Simulation summary

PBEsol run on HfZr2TiS8, freestanding sheet finished: E_vac − E_VBM = 6.2 eV
vdW-DF-C09 run on alpha-SnO (P4/nmm), freestanding sheet, 3-layer slab finished: E_vac − E_VBM = 4.2 eV; vs measured: SnO (P4/nmm): ionisation energy = 4.65 eV (film, p-type, measured in air, photoelectron spectroscopy in air)
r2SCAN run on BN(110) surface (F-43m), 6.4 Å thick film finished: E_vac − E_VBM = 6.8 eV
LDA run on SrCuO2(001) surface (Cmcm), 4.0 Å thick film finished: E_vac − E_VBM = 4.4 eV